Q: What does HSE06 give for the (001) surface of Sr2SiTe2S2 (P21/m) (ending in Sr over Te and 2 S, from the bulk band edges)?
A: The electron affinity is 2.08 eV.

Task: estimate the r2SCAN+rVV10 result for the (001) surface of MgHg2Cd2Se5 (I-4m2) (ending in half a plane of Hg over Se and Cd, from the bulk band edges).
Answer: electron affinity 5.06 eV

Q: What does r2SCAN give for the (100) surface of RbCrO3Cl (P21/c) (ending in O over Rb, from the bulk band edges)?
A: The electron affinity is 4.59 eV.

Task: estimate the r2SCAN result for a (11-1) slab of CaNb(PO4)2 (C2/m) (half a plane of CaO2 termination above O, from the bulk band edges).
Answer: electron affinity 4.42 eV

Task: estimate the r2SCAN result for a (100) slab of olivine Mn2GeS4 (Mn termination above 2 S, from the bulk band edges).
Answer: electron affinity 4.81 eV

Task: estimate the HSE06 result for the (011) surface of MgSeO3·2H2O (P21/c) (ending in OH (out of O2H) over 2 H, O (out of O2H) and O, from the bulk band edges).
Answer: electron affinity 0.82 eV

In the lab, Si (diamond, Fd-3m) shows an electron affinity of 4.05 eV (300 K).
Task: estimate the r2SCAN result for a (110) slab of type-I clathrate Si (half a plane of Si termination above Si and 2 Si, from the bulk band edges).
Answer: electron affinity 4.25 eV

Task: estimate the r2SCAN result for a (0001) slab of Li2CeP2 (P-3m1) (Li termination above P, from the bulk band edges).
Answer: electron affinity 2.88 eV